## Si0.5Ge0.5(100)-(2×1) with one H per dimer atom plus 6.5 additional O per nm², recoil ejection of O from the surface, one trajectory following a 11.4 eV push of O directly away from the surface along its normal, 1 O-Ge and 1 O-Si bonds holding it, 1.23 Å beneath the uppermost atom, 1.22 nm² cell at 0 K
r²SCAN molecular dynamics results
kinetic energy of the O along the normal (at 4.67 fs): 10.26 eV
kinetic energy of the O along the normal (at 9.81 fs): 7.53 eV
kinetic energy of the O along the normal (at 14.9 fs): 5.12 eV
kinetic energy of the O along the normal (at 22.41 fs): 3.06 eV
kinetic energy of the O along the normal (at 31.24 fs): 1.86 eV
kinetic energy of the O along the normal (at 44.22 fs): 0.82 eV

## monoclinic-phase WO3(001) without adsorbates, recoil ejection of O from the surface, PKA: outermost O with 1 O–W bond to the surface, E_PKA = 8.301 eV, direction: outward normal, cell: 1.08 nm², temperature: 0 K, one trajectory
r²SCAN molecular dynamics results
kinetic energy of the O along the normal (at 5.83 fs): 4.95 eV
kinetic energy of the O along the normal (at 14.12 fs): 2.21 eV
kinetic energy of the O along the normal (at 26.5 fs): 0.96 eV
kinetic energy of the O along the normal (at 43.75 fs): 0.52 eV